Simulation summary

crystal & case & theory & remark & Si-O bond length (min) [angstrom] & Si-O bond length (max) [angstrom] & surface–adsorbate Si–O bond length [angstrom] \\
\hline
CH$_3$-functionalized a-SiO$_2$ with 4.1 Si-CH$_3$ sites per nm² & surface Si atom (bonded to 3 O, and to O of the adsorbate; 2.0 Å below the adsorbate-free surface's top heavy atom) beside reacted HCOOH (turned into C2H5O2 (with CH3 from the slab, on Si)), adsorbed at a surface density of 0.69 × 10¹⁴ per cm² & r2SCAN+rVV10 & one small patch, and a learned potential made the glass; other products may be lower & 1.61 & 1.64 & 1.63 \\